SevenNet-l3i5 (machine-learned potential) run on LiSr3NbO6 in R-3c finished: bulk modulus = 90 GPa
PET-OMat-S (machine-learned potential) run on Fe-Co-Pd-Ni compound FeCoPdNi in Pmmm finished: bulk modulus = 179 GPa
PET-OMat-S (machine-learned potential) run on InGaAlP3 in P3m1 finished: bulk modulus = 71 GPa
rigid-ion Morse (force field) run on ZrSi2GeO8 in P-1 finished: bulk modulus = 284 GPa
PBEsol run on barium hafnium lead oxide (Ba2HfPbO6) in I4/m finished: bulk modulus = 143 GPa
LDA run on gallium arsenide (GaAs) in P63mc, at the lattice parameters of InAs finished: bulk modulus = 21 GPa; vs measured: unstrained GaAs (F-43m): bulk modulus 74.8 GPa (single crystal, 300 K, from single-crystal elastic constants)
PBEsol run on lead selenide (PbSe) in Fm-3m, at the lattice parameters of PbS finished: bulk modulus = 82 GPa; vs measured: unstrained PbSe (Fm-3m): bulk modulus 54.1 GPa (298 K)
PBEsol run on Pb2CGe in P3m1 finished: bulk modulus = 56 GPa
MACE-MPA-0 (machine-learned potential) run on Mn-Pt-Ga compound Mn2PtGa in Pmmm finished: bulk modulus = 129 GPa
PBEsol run on scandium indium nitride (ScInN2) in C2/m finished: bulk modulus = 195 GPa
LDA run on mercury hydride (HgH2) in P42/mnm finished: bulk modulus = 24 GPa
SevenNet-l3i5 (machine-learned potential) run on PbSi3C2Ge2 in Pm (remark: doubtful: it relaxed to a cell whose proportions differ from the given one's by over 8%) finished: bulk modulus = 101 GPa
PET-MAD-S 1.6+D3(BJ) (machine-learned potential) run on ZrSSe in P3m1 finished: bulk modulus = 37 GPa
SevenNet-0 (machine-learned potential) run on MnCoNi2 in Pmmm finished: bulk modulus = 131 GPa
GFN1-xTB (tight binding) run on PbSi5C6 in P3m1 finished: bulk modulus = 184 GPa
MACE-MPA-0 (machine-learned potential) run on ZrCoGe2Si2 in R3m finished: bulk modulus = 116 GPa
LDA run on hafnium silver carbide (HfAg3C) in Pm-3m finished: bulk modulus = 160 GPa
MACE-MPA-0 (machine-learned potential) run on lead calcium oxide (PbCa3O4) in C2/m finished: bulk modulus = 98 GPa
PBE run on GaBNP in P3m1 finished: bulk modulus = 156 GPa
GFN1-xTB (tight binding) run on Bi5Sb3Te12 in Pm (remark: doubtful: it relaxed to a cell whose proportions differ from the given one's by over 8%) finished: bulk modulus = 59 GPa
SevenNet-l3i5 (machine-learned potential) run on calcium lithium zirconium sulfide (CaLi2ZrS4) in Pc finished: bulk modulus = 52 GPa
PBE run on Ru-W-Mo compound RuWMo2 in Fm-3m, at the lattice parameters of NbWMo2 finished: bulk modulus = 215 GPa
PBEsol run on TlAlPAs in R3m finished: bulk modulus = 63 GPa
PET-MAD-S 1.6 (machine-learned potential) run on In4GaSb2As3 in R3m finished: bulk modulus = 50 GPa